According to r2SCAN, Sr2CaF7 (C2/m) has an other spins edge below the valence band top of 0.02 eV and an other spins edge above the conduction band bottom of 7.73 eV.